DFT results

Formula & System & Functional & Remark & Tungsten–fluorine bond length [Å] & Bond length R(W–OH) [Å] & W–O distance to the aqua ligand [Å] \\
\hline
WF₃(OH)₂(H₂O)⁻ (aq) & triplet state, octahedral geometry & B3LYP-D4/C-PCM with no outer waters & a species may have a lower form & 2.013 & 1.974 & 2.202 \\